Computed values

[HSE06] (001) NbTa4Ge3 surface (I4/mcm), 11.4 Å thin film (remark: doubtful: it includes the strain energy of another functional's geometry): specific surface energy = 1.98 J/m²
[MEAM (force field)] Ti5Co (P63/mmc), (10-10) surface, 9.4 Å film: specific surface energy = 2.54 J/m²
[LDA] (110) SnZnRh surface (F-43m), 10.7 Å thin film (remark: doubtful: it includes the strain energy of another functional's geometry): specific surface energy = 1.24 J/m²
[r2SCAN] (110) elpasolite CrNaRb2F6 surface, 8.9 Å thin film: specific surface energy = 0.54 J/m²